Simulation summary

According to r2SCAN+rVV10, the reaction (O)2TiCl2* + H2O → (O)2TiCl(OH)* + HCl (co-reactant's ligand exchange; following O-H* + TiCl4 → O-TiCl3* + HCl and then O-H* + O-TiCl3* → (O)2TiCl2* + HCl; the grafted Ti is bonded to two O of the surface) on hydroxylated anatase TiO2(001) surface with a terminal OH density of 4.7 nm⁻² (1.28 nm² supercell) has a Ti-O internuclear distance across the new bond in the optimized product structure of 1.81 Å.
At the GGA-PBEsol level, B2 InPd (r2SCAN-optimized geometry) shows an areal ballistic conductance for transport normal to the (001) plane of 0.849 ×10¹⁵ S/m², an areal ballistic conductance for transport normal to the (110) plane of 0.834 ×10¹⁵ S/m² and an areal ballistic conductance for transport normal to the (111) plane of 0.860 ×10¹⁵ S/m².
According to GGA-PBEsol, Ti solute at the Σ5(210)[001] STGB in fcc Ir (Γ = 1/0.83 atoms/nm²) (remark: only its sign in r2SCAN was checked against measurements; the fracture surfaces are metastable) has a Rice-Wang strengthening energy per solute atom (positive = strengthening, negative = embrittling), solute in its most stable site on either fracture surface of -0.16 eV.
At the HSE06 on r2SCAN geometries level, a Ga atom (bonded to 4 O and 1 H; to 5 O without the defect; 1.91 Å from the defect) at an O vacancy holding two H (charge 0; as two H on metals; the missing O was bonded to 4 Ga; nearest metals Ga at 1.6 Å, Ga at 2.1 Å, Ga at 2.3 Å, Ga at 2.3 Å and Ga at 3.2 Å) in amorphous In-Ga oxide (In:Ga = 1:2) (remark: such values missed their lab check; a learned potential made the glass) shows a gallium-71 quadrupolar coupling C_Q of 16.2 MHz.
At the DD-PBE0 on r2SCAN+rVV10 geometries level, a (001) superlattice of rutile TiO2 and HfO2 (5 and 1 cation planes in turn, stress-free, space group C2/m) (remark: not checked against measurements; the rutile cell can't hold a distortion that may lower it) shows a calculated VBM–CBM gap of 3.29 eV.
According to PBE0-D3(BJ)/SMD//B3LYP-D4, the aqueous cleavage of the Si-O bond of Si(OH)3-OH by HF2⁻ (1 further explicit water, etchant at 1 mol/L, associative path) (remark: this method missed its lab check; with so few waters the separated reactants lie too high, so the etchant seems too reactive) has a Gibbs free energy of association of the separated reactants into the reactant complex at 25 °C of 4.3 kJ mol⁻¹, a G_rel of the 1st TS (forming Si–F bond, 25 °C, zero at separated reactants) of 42.9 kJ mol⁻¹, a ΔG of the adduct intermediate with respect to the separate reactants at 25 °C of 26.5 kJ mol⁻¹, a G(TS2) − G(separated reactants) for Si–O bond breaking with H transfer at 25 °C of 31.1 kJ mol⁻¹ and a Gibbs energy ΔG of the post-reactive complex relative to the reactants at infinite separation (25 °C) of -3.8 kJ mol⁻¹.
According to HSE06 on r2SCAN geometries, an O atom (bonded to 1 In and 2 Ga; 2.76 Å from the defect) at an O vacancy holding one H (charge -1; as H on metal; the missing O was bonded to 2 In and 1 Ga; nearest metals Ga at 1.6 Å, In at 2.3 Å, Ga at 3.3 Å, In at 3.6 Å and In at 3.7 Å) in low-density a-InGaZnO4 model with ρ = 4.75 g·cm⁻³ (remark: such values missed their lab check; a learned potential made the glass; metals trap two of the electrons, and in HSE06 such forms are almost never as stable as charge +1) has a C_Q(¹⁷O) of 5.62 MHz.
According to HSE06 ΔSCF on r2SCAN+rVV10 geometries, an Al atom (in C2H6Al; bonded to 2 C, and to O of the surface) of reacted AlMe3 (split into C2H6Al (on O) and CH3 (on Si)) on amorphous SiO2 with 4.1 Si-CH3 groups/nm² (at a coverage of 0.69/nm²) (remark: not checked against measurements; one small patch, and a learned potential made the glass; other products may be lower) has an Al 2p3/2 XPS binding energy relative to that of Al with 3 C neighbours in trimethylaluminium vapour of -0.08 eV.
According to GGA-PBEsol, a cluster of 3 Mo atoms on the 2×1-reconstructed Si(100) surface with one H adsorbed on each dimer atom (lowest energy found, reactions with the surface allowed) (remark: the same calculation in r2SCAN+rVV10 missed its lab check; it reacts with the surface, and a lower structure may well be missing) has an energy per atom above the bulk-metal reference of 1.92 eV and an E_bind per atom, free-atom reference (positive = stable) of 5.20 eV.
At the HSE06 on r2SCAN geometries level, an O atom (neighbours In at 2.19 Å (which has 5 O), In at 2.19 Å (6 O), In at 2.23 Å (4 O), In at 2.38 Å (6 O); 2.92 Å from the defect) at an O vacancy (charge +1; the missing O was bonded to 4 In; nearest metals In at 1.9 Å, In at 2.1 Å, In at 2.4 Å, In at 2.9 Å and In at 3.7 Å) in amorphous InZnO_x (In/Zn = 5/1) (remark: not checked against measurements; a learned potential made the glass; it may ionize in a larger cell; this form is never the stable one in HSE06) shows an isotropic ¹⁷O hyperfine constant a_iso of -88.0 MHz, a principal ¹⁷O hyperfine coupling constant of smallest magnitude of -76.0 MHz, a ¹⁷O hyperfine principal value (intermediate in magnitude) of -76.0 MHz and a ¹⁷O hyperfine coupling Azz (largest-magnitude principal value) of -112 MHz.
At the r²SCAN level, carbon substituting for dysprosium in bixbyite Dy2O3 (at the 24d position, 6 × O at ⟨d⟩ = 2.28 Å) shows a distance between C and its nearest neighbor O in the -3 charge state of 1.49 Å and an off-center distance of the C dopant, charge state -3 of 2.24 Å.
At the rev-vdW-DF2 level, Si-terminated C54-TiSi2(111) with an adlayer of SiCl (supercell area of 1.36 nm²) (remark: not checked against measurements; the surface itself rearranges; at best metastable in rev-vdW-DF2) shows a coverage-dependent average formation energy per adsorbate, θ = 5.9 nm⁻², relative to SiH4, HCl and H2 in the gas phase of -1.27 eV and a coverage-dependent average formation energy per adsorbate, θ = 11.0 nm⁻², relative to SiH4, HCl and H2 in the gas phase of -0.86 eV.
According to TASK on r2SCAN geometries, S-doped GaN (P63mc, 1.39% of N sites substituted, 6.1×10²⁰ cm⁻³) (periodic dopants in charge state q = 0, undoped lattice parameters from r2SCAN, w/o SOC) (remark: not checked against measurements) has an electron–dopant scattering potential (rms matrix element × cell volume) for states 0.40 Å⁻¹ apart and 0.65 eV from the band edge of 74 eV Å³.
At the r²SCAN level, Rh (fcc) sigma-7 (321)[-111] symmetric tilt grain boundary with Cu solute (Γ = 1/0.81 atoms/nm²) (remark: this method missed its lab check) shows an E_seg,min (from a bulk Rh substitutional site, negative if bound) of -0.19 eV.
According to HISS, W on Zr's site in monoclinic ZrO2 in P21/c (net spin 2 μB at charge 0 and 3 μB at charge -1) (remark: such values missed their lab check) has a vertical photoionization energy for electron emission from charge state -1 of 2.16 eV.
According to LAK + Boltzmann transport with a constant mean free path, InNiY in P-62m, no. 189 (r2SCAN-optimized geometry) (remark: the same calculation in r2SCAN missed its lab check; so anisotropic that a polycrystal's value can lie far from the mean) has an initial slope dρ_H/dB of the ordinary Hall resistivity for B ∥ a at 295 K (negative if electron-like) of 1.04 ×10⁻¹⁰ m³/C, an ordinary part of the weak-field Hall coefficient at 295 K for H//c (RH < 0 if electron-like) of 4.82 ×10⁻¹⁰ m³/C and an ordinary ⟨RH⟩ (295 K, B → 0, orientation average) of 2.30 ×10⁻¹⁰ m³/C.